TiCl₄ on am-Al₂O₃ with a surface OH concentration of 7.2×10¹⁴ cm⁻² (coverage 0.90 per nm², intact) was studied in RPBE-D3//r2SCAN+rVV10 (remark: not checked against measurements; one small patch, and a learned potential made the glass; the surface is metastable, as it has a lower form), where its E_ads (negative for stable adsorption) equals -1.27 eV.
Within HISS, V_Ga–V_O in indium gallium zinc oxide (InGaZnO₄) in P2/m (with its cations ordered, on the O site with 2 Ga + 2 Zn neighbours at a mean 1.99 Å, net spin 2 μB at charge +1 and 1 μB at charge 0) (remark: one charge is never the lowest (negative U); this method missed its lab check) is found to have an ε(0/+) − Ev of 1.42 eV and an Ec − ε(0/+) of 2.62 eV.
Within ωB97X-D3(BJ), the reactant complex of the gas-phase reaction HfCl4 + cyclo[NHSiH2NHSiH2] → Hf(NHSiH2NHSiH2Cl)Cl3 (singlet; second reactant: a molecular model of a silazane ring of two Si; surface modeled: silicon nitride) is found to have a Si–Cl distance (bond formed in the reaction) of 3.48 Å and a MBO of the Si–Cl bond that forms in the reaction of 0.00.
Within DFT-r2SCAN, C_O–Fᵢ in alpha-quartz silicon(IV) oxide (charge +1, C1 symmetry, local vibrational mode: the 2nd highest of 2, an asymmetric Si-C-Si stretch, in a phonon gap) (remark: its lab check passed, but had no case like this) is found to have a harmonic isotopic shift Δν relative to ¹²C on ¹³C labeling of the defect's C atom of -29.5 cm^-1.
An O atom (neighbours Ga at 1.94 Å (which has 5 O), Zn at 2.04 Å (4 O), Zn at 2.13 Å (4 O), In at 2.16 Å (4 O); 2.65 Å from the defect) at an O vacancy (charge 0; the missing O was bonded to 3 In and 1 Zn; nearest metals In at 1.8 Å, In at 2.0 Å, Zn at 2.1 Å, In at 2.6 Å and Ga at 3.3 Å) in amorphous InGaZnO_x (In/Ga/Zn molar ratio 2/1/1) was studied in HSE06 ΔSCF on r2SCAN geometries (remark: not checked against measurements; a learned potential made the glass), where its O 1s BE shift vs. mean O BE of the defect-free film equals 0.25 eV.
Brᵢ in nickel monoaluminide (NiAl) in Pm3̄m (most stable site, Br next to 4 Ni and 4 Al, Br taken from HBr with release of H2) was studied in r2SCAN+rVV10 on rescaled r2SCAN geometries (remark: not checked against measurements; the small cell strains the interstitial, raising its energy), where its solution energy E_sol excluding zero-point energy equals 8.23 eV and its ZPE-corrected solution energy (ZPE from r2SCAN) equals 8.25 eV.
Within DFT-r2SCAN, Co migration by the vacancy mechanism in MnP-type NiSi in Pnma (path: the lowest for long-range travel along one line, on Ni's site, paired with a vacancy of Ni) (remark: a rival form or path lies close; not checked against measurements) is found to have a migration volume (positive if pressure raises the barrier) of 3.1 Å3, a strain derivative of the migration barrier for biaxial strain in the (001) plane (tensile positive) of -148 meV/% and a dE_m/dε (uniaxial stress ∥ [100], tensile ε > 0) of -37 meV/%.
the gas-phase reaction MoCl4(thf)2 + SiH4 → MoHCl3(thf)2 + SiH3Cl (thf: tetrahydrofuran) was studied in ωB97M(2)//PBE0-D3(BJ) (remark: not checked against measurements; oxidative addition wasn't searched), where its Δ‡H (one step, 298 K, from separated reactants) equals 82.8 kJ mol⁻¹.
Within DFT-r2SCAN, a Ga atom (neighbours O at 1.86, 1.88, 1.89 and 1.90 Å; nearest metal Ga at 2.95 Å; 4.06 Å from the defect) at an O vacancy (charge +1; the missing O was bonded to 3 Ga; nearest metals Ga at 1.9 Å, Ga at 2.1 Å, Ga at 2.2 Å, Zn at 2.9 Å and Ga at 3.0 Å) in non-crystalline Ga-Zn oxide of metal composition Ga:Zn = 5:1 (remark: not checked against measurements; a learned potential made the glass; it may ionize in a larger cell; this method's Ga and In couplings were 30 to 70% too small in two measured radicals; the isotropic part lacks core polarization; this form is never the stable one in HSE06) is found to have an isotropic ⁶⁹Ga hyperfine interaction A_iso of 147 MHz, a ⁶⁹Ga hyperfine tensor eigenvalue closest to zero of 144 MHz, a ⁶⁹Ga hyperfine tensor eigenvalue of second-largest magnitude of 144 MHz and a ⁶⁹Ga HFC tensor principal value of greatest magnitude of 152 MHz.
The etch step (*Si)2(*SiH)SiH + H2O2(g) → (*Si)2SiH(OH) + *SiH(OH) (H2O2 breaking the Si-Si dimer bond) on H-terminated Si(100)-(2×1), one H per dimer atom (1.18 nm² cell) was studied in HSE06-D3(BJ)//r2SCAN+rVV10 (remark: r2SCAN+rVV10 missed its lab check on barriers; a higher saddle may lie on the way; a lower path may exist; other bonds change too; the etchant has already bound at the start; the saddle may be that of another motion), where its Ea (relative to an intermediate) equals 1.98 eV and its transition-state energy relative to the separated reactants equals 1.11 eV.
Within DD-r2SCAN, C_O–Si_Ga in β-gallium sesquioxide in C2/m (in its lowest form at each charge) (remark: not checked against measurements) is found to have a relaxation volume (charge state -1, electron reservoir at the VBM) of 3.6 Å3, a trace of the relaxation volume tensor for q = -1, EF at the CBM of -3.5 Å3, a rate of change of the formation energy with equibiaxial tensile strain in (001), charge -1, Fermi level at the top of the valence band of -92 meV/% and a strain derivative of the defect formation energy under uniaxial tension along [100], charge state -1, Fermi level at the VBM of -62 meV/%.
the reaction CH3OH* → CH2OH* + H* on Ir(111) precovered with 13.6 F per nm² (1.03 nm² cell) was studied in harmonic transition-state theory on r2SCAN+rVV10//rev-vdW-DF2 (remark: the same calculation in rev-vdW-DF2 missed its lab check on clean surfaces' barriers; any barrier to entering the layer is left out), where its log10(sr) at 300 °C, with sr the reactive sticking coefficient without blocking by the layer equals 0.0.
Within PBE0-D3(BJ)//ωB97X-D3(BJ), the gas-phase dissociative electron attachment e⁻ + ZnEt(nBu) → ZnEt + nBu⁻ (remark: not checked against measurements) is found to have a minimum energy thermochemically required for the reaction at 0 K of 2.89 eV.
Within harmonic transition-state theory on rev-vdW-DF2, the reaction Hf(HN(CH3)2)(N(CH3)2)(NH)* → Hf(N(CH3)2)(NH)* + HN(CH3)2* on Hf/N-terminated HfN(100) (remark: this method missed its lab check on barriers; the program warned about an electronic state) is found to have a base-10 logarithm of the forward reaction rate constant in s⁻¹ at 200 °C of 5.2, a base-10 logarithm of the forward reaction rate constant in s⁻¹ at 300 °C of 6.7, a base-10 logarithm of the forward reaction rate constant in s⁻¹ at 400 °C of 7.7 and a log10 kb (s⁻¹ per site, unit coverages) at 300 °C of 6.1.
Within r2SCAN-D4//ωB97X-D3(BJ), the gas-phase dissociative ionization e⁻ + AlH(NEtMe2) → AlH + NEtMe2⁺ + 2 e⁻ (remark: not checked against measurements) is found to have a minimum energy thermochemically required for the reaction at 0 K of 8.14 eV.
Within DFT-HSE06, near-interfacial oxygen vacancy in the HfO₂/Si(001) system (3.8 Å into the amorphous HfO2 from interface 1, the upper (001) face of Si against HfO2, at a site bonded to 4 Hf) (remark: one site in one model; one charge is only metastable; not converged with the cell's size; a lower structure may be missing; this method missed its lab check) is found to have an ε(+2/+1) − E_VBM, Si of 2.02 eV, an E_CBM(Si) − ε(+2/+1) of -0.89 eV, an ε(+2/+1) − E_VBM, a-HfO₂ of 4.32 eV, an energy from the +2/+1 transition level up to the amorphous HfO₂ CBM of 1.23 eV, an ε(+2/0) − E_VBM, Si of 1.91 eV and an E_CBM(Si) − ε(+2/0) of -0.79 eV.